DFT results

Within transition-state theory on ωB97M(2)//PBE0-D3(BJ), the gas-phase reaction SiF3(StBu) → SiF3(SH) + Me2C=CH2 (remark: not checked against measurements) is found to have a log10 of the high-pressure rate constant in s⁻¹ (200 °C) of -7.5, a log10 of the high-pressure rate constant in s⁻¹ (300 °C) of -3.7 and a log10 of the high-pressure rate constant in s⁻¹ (400 °C) of -1.1.
Within transition-state theory on PBE0-D3(BJ), the gas-phase reaction Mg(NEt2)2 → MgH(NEt2) + EtN=CHMe (remark: not checked against measurements; the saddle lies below the separated products) is found to have a log10 of the high-pressure rate constant in s⁻¹ (200 °C) of -0.6, a log10 of the high-pressure rate constant in s⁻¹ (300 °C) of 1.9 and a log10 of the high-pressure rate constant in s⁻¹ (400 °C) of 3.7.
Within transition-state theory on ωB97M(2)//PBE0-D3(BJ), the gas-phase reaction PH2(NiPr2) → PH2(NHiPr) + propene (remark: not checked against measurements) is found to have a log10 of the high-pressure rate constant in s⁻¹ (200 °C) of -18.0, a log10 of the high-pressure rate constant in s⁻¹ (300 °C) of -12.5 and a log10 of the high-pressure rate constant in s⁻¹ (400 °C) of -8.6.
the gas-phase reaction SeEt2 → SeHEt + C2H4 was studied in transition-state theory on PBE0-D3(BJ) (remark: not checked against measurements), where its log10 of the high-pressure rate constant in s⁻¹ (200 °C) equals -13.6, its log10 of the high-pressure rate constant in s⁻¹ (300 °C) equals -8.8 and its log10 of the high-pressure rate constant in s⁻¹ (400 °C) equals -5.4.
Within transition-state theory on CCSD(T)//PBE0-D3(BJ), the gas-phase reaction Zr(iBu)(NMe2)3 → ZrH(NMe2)3 + Me2C=CH2 (remark: not checked against measurements) is found to have a log10 of the high-pressure rate constant in s⁻¹ (200 °C) of -0.8, a log10 of the high-pressure rate constant in s⁻¹ (300 °C) of 1.6 and a log10 of the high-pressure rate constant in s⁻¹ (400 °C) of 3.4.
the gas-phase reaction ZnH(OiPr) → ZnH2 + Me2CO was studied in transition-state theory on r²SCAN-D4//PBE0-D3(BJ) (remark: not checked against measurements), where its log10 of the high-pressure rate constant in s⁻¹ (200 °C) equals 0.0, its log10 of the high-pressure rate constant in s⁻¹ (300 °C) equals 2.4 and its log10 of the high-pressure rate constant in s⁻¹ (400 °C) equals 4.1.
Within transition-state theory on ωB97M(2)//PBE0-D3(BJ), the gas-phase reaction Ti(NiPr2)(OMe)3 → Ti(NHiPr)(OMe)3 + propene (remark: not checked against measurements) is found to have a log10 of the high-pressure rate constant in s⁻¹ (200 °C) of -18.6, a log10 of the high-pressure rate constant in s⁻¹ (300 °C) of -13.1 and a log10 of the high-pressure rate constant in s⁻¹ (400 °C) of -9.2.
Within transition-state theory on r²SCAN-D4//PBE0-D3(BJ), the gas-phase reaction Be(NMe2)2 → BeH(NMe2) + MeN=CH2 (remark: not checked against measurements; the saddle lies below the separated products) is found to have a log10 of the high-pressure rate constant in s⁻¹ (200 °C) of -3.8, a log10 of the high-pressure rate constant in s⁻¹ (300 °C) of -0.7 and a log10 of the high-pressure rate constant in s⁻¹ (400 °C) of 1.5.
Within transition-state theory on ωB97M(2)//PBE0-D3(BJ), the gas-phase reaction AlCl2(NEt2) → AlHCl2 + EtN=CHMe (remark: not checked against measurements; the saddle lies below the separated products) is found to have a log10 of the high-pressure rate constant in s⁻¹ (200 °C) of -3.2, a log10 of the high-pressure rate constant in s⁻¹ (300 °C) of -0.3 and a log10 of the high-pressure rate constant in s⁻¹ (400 °C) of 1.8.
Within transition-state theory on CCSD(T)//PBE0-D3(BJ), the gas-phase reaction SnH3F → SnH2 + HF (remark: not checked against measurements) is found to have a log10 of the high-pressure rate constant in s⁻¹ (200 °C) of -9.9, a log10 of the high-pressure rate constant in s⁻¹ (300 °C) of -5.8 and a log10 of the high-pressure rate constant in s⁻¹ (400 °C) of -2.8.
the gas-phase reaction NiHCl → Ni + HCl was studied in transition-state theory on ωB97M(2)//PBE0-D3(BJ) (remark: not checked against measurements; the saddle lies below the separated products; a ground state's spin is unsure; the program warned about an electronic state), where its log10 of the high-pressure rate constant in s⁻¹ (200 °C) equals -5.2, its log10 of the high-pressure rate constant in s⁻¹ (300 °C) equals -1.7 and its log10 of the high-pressure rate constant in s⁻¹ (400 °C) equals 0.7.
Within transition-state theory on ωB97M-V//PBE0-D3(BJ), the gas-phase reaction SiH3(OiPr) → SiH4 + Me2CO (remark: not checked against measurements) is found to have a log10 of the high-pressure rate constant in s⁻¹ (200 °C) of -18.5, a log10 of the high-pressure rate constant in s⁻¹ (300 °C) of -13.0 and a log10 of the high-pressure rate constant in s⁻¹ (400 °C) of -9.1.
Within transition-state theory on ωB97M-V//PBE0-D3(BJ), the gas-phase reaction GaH2(nPr) → GaH3 + propene (remark: not checked against measurements) is found to have a log10 of the high-pressure rate constant in s⁻¹ (200 °C) of -1.5, a log10 of the high-pressure rate constant in s⁻¹ (300 °C) of 1.0 and a log10 of the high-pressure rate constant in s⁻¹ (400 °C) of 2.7.
Within transition-state theory on r²SCAN-D4//PBE0-D3(BJ), the gas-phase reaction W(NtBu)2(OiPr)2 → W(NtBu)2(OH)(OiPr) + propene (remark: not checked against measurements) is found to have a log10 of the high-pressure rate constant in s⁻¹ (200 °C) of -11.4, a log10 of the high-pressure rate constant in s⁻¹ (300 °C) of -7.0 and a log10 of the high-pressure rate constant in s⁻¹ (400 °C) of -3.8.
the gas-phase reaction SnH3(OEt) → SnH3(OH) + C2H4 was studied in transition-state theory on ωB97M(2)//PBE0-D3(BJ) (remark: not checked against measurements), where its log10 of the high-pressure rate constant in s⁻¹ (200 °C) equals -14.8, its log10 of the high-pressure rate constant in s⁻¹ (300 °C) equals -9.7 and its log10 of the high-pressure rate constant in s⁻¹ (400 °C) equals -6.2.
Within transition-state theory on PBE0-D3(BJ), the gas-phase reaction WHF5 → WF4 + HF (remark: not checked against measurements) is found to have a log10 of the high-pressure rate constant in s⁻¹ (200 °C) of -2.4, a log10 of the high-pressure rate constant in s⁻¹ (300 °C) of 0.5 and a log10 of the high-pressure rate constant in s⁻¹ (400 °C) of 2.5.